DFT results

Calculations on the reaction Sc* + 3 F* + CH3COOH(g) → Sc vacancy + ScF2(CH3COO)(g) + HF(g) at a top Sc atom (originally bonded to 5 F) on fivefold site of ScF₃(100) (surface unit cell of 1.62 nm²) with r2SCAN+rVV10 (remark: this method missed its lab check on which materials etch; includes a rearrangement of the surface; the vacancy's form may be peculiar to r2SCAN+rVV10) yield an overall reaction energy per atom removed of 4.94 eV.

Calculations on an In atom (bonded to 6 O; 3.82 Å from the defect) at interstitial H (charge -1; as H on metal; nearest metals In at 1.8 Å, Zn at 1.9 Å, In at 2.8 Å, Zn at 2.9 Å and In at 2.9 Å) in In-Zn-O in the amorphous phase (In:Zn at. ratio 5:1) with r2SCAN (remark: not checked against measurements; a learned potential made the glass; usually not the lowest form at this charge; without the cell's charged background, about 0.2 eV higher per unit of positive charge; with the core hole its sign may differ) yield an initial-state In 1s binding-energy shift (relative to its element's mean in the defect-free film) of -0.32 eV and an initial-state In 1s binding-energy shift (relative to the same atom without the defect) of -0.27 eV.

With r2SCAN + harmonic transition-state theory, we obtain for Clᵢ diffusion in AlTi₂N (P6₃/mmc) (along the fastest diffusion direction, in the (001) plane) (remark: not checked against measurements; one saddle of the network is mostly a move of host atoms, with an assumed prefactor; most of the impurity would be trapped at vacancies, so a measured diffusivity would be lower) a log10 of the diffusivity in m²/s (100 °C) of -26.3, a log10 of the diffusivity in m²/s (400 °C) of -17.3, a log10 of the diffusivity in m²/s (800 °C) of -13.1, an activation energy of diffusion (Arrhenius slope at 400 °C) of 1.49 eV and a log10 of the diffusion prefactor D0 in m²/s (400 °C) of -6.2.

With r2SCAN, we obtain for an In atom (with a share of the trapped electrons; neighbours O at 2.20, 2.26, 2.28, 2.40 and 2.59 Å; nearest metal In at 2.90 Å; 2.02 Å from the defect) at an O vacancy (charge 0; the missing O was bonded to 4 In; nearest metals In at 2.0 Å, In at 2.1 Å, In at 2.2 Å, In at 2.6 Å and Ga at 3.5 Å) in amorphous In-Ga-Zn oxide (In:Ga:Zn = 3:1:2) (remark: a learned potential made the glass; includes a lasting rearrangement of the glass) a gain of s electrons in the atom's sphere (relative to the same atom without the defect) of 0.17.

Calculations on interstitial Zr in amorphous Ti₄₇N₃₃O₂₀ (initial guess: largest voids, structure relaxed, mean across sites) with RPBE on r2SCAN geometries (remark: the same calculation in r2SCAN missed its lab check; a learned potential made the glass; single hops understate the barrier to diffusion) yield a barrier of the easiest single hop of 1.56 eV and a solution energy at the easiest hop's saddle (against bulk Zr) of 1.05 eV.

With RPBE ΔSCF on r2SCAN+rVV10 geometries, we obtain for a Si atom (bonded to 2 H and 2 N, and to 2 Ni of the surface) of intact adsorbed SiH2(NEt2)2 on clean NiSi(010) (Pnma setting, b the shortest axis) (surface coverage 0.44 nm⁻²) (remark: its lab check passed, but had no case like this; the thin slab distorts; the surface is metastable, as it has a lower form) a core-level Si 2p3/2 binding energy (from the Fermi level, calibrated to one measured line) of 101.05 eV and a core-level Si 2p3/2 binding-energy shift (relative to the substrate's own line) of 1.37 eV.

Calculations on Mo(N(CH₃)₂)4* → Mo(CH₃NCH₂)(N(CH₃)₂)3* + H* on Mo(110) with 5.7 CH₃ nm⁻² preadsorbed (1.75 nm² surface supercell) with rev-vdW-DF2 (remark: this method missed its lab check on clean surfaces' barriers; any barrier to entering the layer is left out) yield an energy of the transition state relative to the gas-phase reactant of -0.35 eV.

With r2SCAN, we obtain for an In atom (neighbours O at 2.08, 2.09, 2.12 and 2.35 Å; H at 1.91 Å; nearest metal Zn at 3.03 Å; 1.91 Å from the defect) at an O vacancy holding one H (charge 0; as H on metal; the missing O was bonded to 1 In and 2 Zn; nearest metals Zn at 1.6 Å, In at 2.1 Å, Zn at 2.3 Å, In at 2.9 Å and Zn at 3.4 Å) in In-Zn-O in the amorphous phase (In:Zn at. ratio 1:1) (remark: not checked against measurements; a learned potential made the glass; this method's Ga and In couplings were 30 to 70% too small in two measured radicals; the isotropic part lacks core polarization; this form is never the stable one in HSE06) an isotropic ¹¹⁵In hyperfine coupling of 204 MHz, a principal ¹¹⁵In hyperfine value (smallest in size) of 193 MHz, a principal ¹¹⁵In hyperfine value (middle in size) of 194 MHz and a principal ¹¹⁵In hyperfine value (largest in size) of 224 MHz.

With r2SCAN with a full core hole, we obtain for the O atom (of those within 4 Å) whose 1s level changes most at an O vacancy (charge +2) in amorphous In-Ga-Zn-O (In:Ga:Zn = 1:4:1) (remark: such values missed their lab check; a learned potential made the glass; most sites include a lasting rearrangement of the glass) a shift of the centroid of the O K-edge absorption (relative to the same atom without the defect, mean over 34 sites) of -0.09 eV, a shift of the centroid of the O K-edge absorption (relative to the same atom without the defect, lowest of 34 sites) of -0.67 eV, a shift of the centroid of the O K-edge absorption (relative to the same atom without the defect, highest of 34 sites) of 0.98 eV, a scatter (1σ) of the shift of the centroid of the O K-edge absorption (over 34 sites) of 0.29 eV, a shift of the centroid of the O K-edge absorption (relative to the same atom without the defect, mean over the 4 sites where it's bonded to 2 Ga and 1 Zn) of -0.13 eV and a shift of the centroid of the O K-edge absorption (relative to the same atom without the defect, mean over the 11 sites where it's bonded to 3 Ga) of -0.13 eV.

With r2SCAN ΔSCF on r2SCAN+rVV10 geometries, we obtain for a C atom (in C12H29N3Ta; bonded to N and 3 C) of the adsorbed product of the step O-H* + Ta(NtBu)(NEt2)3 → O-Ta(NtBu)(NEt2)2* + HNEt2 on a-HfO₂ with OH coverage of 6.7 nm⁻² (surface coverage 0.84 nm⁻²) (remark: its lab check passed, but had no case like this; one small patch, and a learned potential made the glass; the product may have lower forms) a core-level C 1s binding energy (from the vacuum level of the adsorbate-free surface, calibrated to one measured line) of 290.06 eV.

Calculations on the exchange reaction Si(CH₃)₃(N(CH₃)₂) (g) + AlCl₃ (g) → SiCl(CH₃)₂(N(CH₃)₂) (g) + Al(CH₃)Cl₂ (g) with transition-state theory with Eckart tunneling on PW6B95-D3(BJ)//ωB97X-D3(BJ) (remark: not checked against measurements; the pair may be trapped as a complex) yield a log10 of the rate constant in cm³ molecule⁻¹ s⁻¹ (400 °C, high-pressure limit) of -19.5.

With r2SCAN+rVV10, we obtain for polar orthorhombic Hf₀.₅Zr₀.₅O₂ (space group 29) with cation-site Er at 6.25% and compensating O vacancies on 1.56% of the O sublattice (film orientation (111), biaxial strain 0%, one Hf₁₅Zr₁₅Er₂O₆₃ SQS, switching path: uniform, via Pbcm, oxygen through the cation planes) (remark: 4f levels left out) a volume per cation site (at the transition state) of 33.30 Å³ and a theoretical band gap (at the transition state) of 3.85 eV.

Calculations on the reaction HBr(g) → HBr(surface, split or whole) on initially bare monoclinic WO₃ (001) surface at a HBr coverage of 2.8 nm⁻² (surface unit cell of 1.08 nm²) with r2SCAN+rVV10 (remark: not checked against measurements) yield a mean reaction energy (from zero up to this coverage) of -0.99 eV and a mean reaction energy (from 1.8 per nm² up to this coverage) of -1.01 eV.

Calculations on a Cu₂O(111) slab with 2.4 HBr per nm² adsorbed on its originally bare surface (surface unit cell of 1.24 nm²) with r2SCAN+rVV10 (remark: a rebuilt layer, which a real surface needn't reach) yield a mean Bader charge before the modification (lifted surface Cu bonded to 2 Br of the added atoms) of 0.63 e, a mean Bader charge after the modification (lifted surface Cu bonded to 2 Br of the added atoms) of 0.57 e, a mean length of the intact back bonds to Cu before the modification (lifted surface Cu bonded to 2 Br of the added atoms) of 2.703 Å and a mean length of the intact back bonds to Cu after the modification (lifted surface Cu bonded to 2 Br of the added atoms) of 2.925 Å.

Calculations on an O atom (bonded to 1 Ga and 2 Zn; 2.31 Å from the defect) at an O vacancy with one H 2.6 Å away (charge -1; as H on metal; the missing O was bonded to 1 Ga and 3 Zn; the metals nearest to the vacant site are Ga at 1.5 Å, Zn at 1.7 Å, Zn at 1.8 Å, Zn at 3.0 Å and Ga at 3.3 Å) in amorphous In-Ga-Zn-O (In:Ga:Zn = 1:3:2) with LAK on r2SCAN geometries (remark: such values missed their lab check; a learned potential made the glass; metals trap two of the electrons, and in HSE06 such forms are almost never as stable as charge +1) yield a quadrupole coupling C_Q of ¹⁷O of 4.25 MHz.

With ωB97M-V//ωB97X-D3(BJ), we obtain for the gas-phase dissociative ionization e⁻ + TiCl3(dmp) → TiCl2(dmp)⁺ + Cl + 2 e⁻ (dmp: 3-dimethylaminopropyl) (remark: not checked against measurements) a thermochemical threshold energy at 0 K of 10.13 eV.

Calculations on the band of the in-plane vibration of H bonded to three W (mixed with the up-and-down vibration of H bonded to three W; the higher in wavenumber of 2 such; one mode per cell) at the reacting site after the step aniline → NHPh* + H* (aniline dissociates at a bond to H) on bare W(110) (1.1 nm² cell) with rev-vdW-DF2 (remark: not checked against measurements; the product may have lower forms) yield an infrared intensity (per cell, field normal to the surface) of 0.0 km/mol.

Calculations on InGaZnO₄ (space group R3m) with 4% Hf substitution on the In sublattice (4.9×10²⁰ cm⁻³) (Ga and Zn separated into different layers, periodic neutral dopants, undoped r2SCAN lattice parameters, site sym. 3m, w/o SOC) with LAK on r2SCAN geometries (remark: the same calculation in HSE06 missed its lab check; another form is close in energy, and other methods may prefer it) yield a theoretical change in the band gap (undoped host with as many electrons in jellium) of 0.006 eV, a rise of the absorption edge (undoped host with as many electrons in jellium) of 0.773 eV, an optical effective mass (undoped host with as many electrons in jellium) of 0.359 m_e and a unscreened plasma energy (undoped host with as many electrons in jellium) of 1.37 eV.

Calculations on the reaction Rh(MeCp)(chd)* + O* → Rh(cyclo[CH2CHCHCHCHCH])(MeCp)* + OH* on Rh(111) precovered with 7.6 O per nm² (1.57 nm² cell, chd: 1,3-cyclohexadiene) with optB88-vdW//rev-vdW-DF2 (remark: the same calculation in rev-vdW-DF2 missed its lab check on clean surfaces' barriers; the layer has a lower arrangement that the search missed; the layer rearranges into a higher form than its reference, and a lower one may exist; the search may have missed a lower arrangement of the layer; it binds differently on the clean surface; the clean surface's cell may differ in width) yield an energy of the transition state less that on the clean surface, both relative to the gas of 0.27 eV.

With r2SCAN, we obtain for an O atom (bonded to 2 Ga and 1 Zn; 2.84 Å from the defect) at an O vacancy holding two H (charge +2; as one H on metal and a hydroxyl; the missing O was bonded to 1 In and 2 Ga; nearest metals Ga at 1.9 Å, In at 2.1 Å, Ga at 2.5 Å, In at 3.1 Å and Ga at 3.5 Å) in amorphous In-Ga-Zn-O (In:Ga:Zn = 2:3:1) (remark: such values missed their lab check; a learned potential made the glass) a quadrupole coupling C_Q of ¹⁷O of 5.58 MHz and a field-gradient asymmetry η of 0.25.

With r2SCAN+rVV10, we obtain for the reaction Ge-Se + HCl → Ge-Cl + H-Se of one molecule with one Ge-Se bond in glassy GeSe₂ (local environment of one typical 2.35 Å bond before the molecule approaches: 4 Se around the attacked Ge, 2 Ge around the departing Se, with a 107° bond angle at the latter) (remark: a learned potential made the glass) a Bader charge of the attacked Ge of 0.99 e and a Bader charge of the leaving Se of -0.47 e.

With r2SCAN+rVV10, we obtain for the reaction O-H* + Mn(iPr-amd)2 → O-Mn(iPr-amd)* + HiPr-amd (first ligand exchange; iPr-amd = N,N'-diisopropylacetamidinato) on hydroxyl-covered α-Al₂O₃(0001) surface bearing 15.3 bridging OH groups nm⁻² (surface cell area 1.37 nm²) a zero-point correction to the reaction energy (from the separated reactants to the separated products) of 0.01 eV.

Calculations on the reaction SiF2N(CH3)2* → N(CH3)2* + SiF2* on Si-terminated ZrSi2(021) (axes c < a < b) with optB88-vdW//rev-vdW-DF2 (remark: not checked against measurements) yield a reaction energy (each species adsorbed separately) of -0.32 eV.

With optB88-vdW//rev-vdW-DF2, we obtain for the reaction N2H4* → 2 NH2* on Ir(111) precovered with 1.9 acac per nm² (1.61 nm² cell, acac: acetylacetonate) (remark: the same calculation in rev-vdW-DF2 missed its lab check on clean surfaces' barriers; any barrier to entering the layer is left out) an energy of the transition state relative to the gas-phase reactant of -1.43 eV.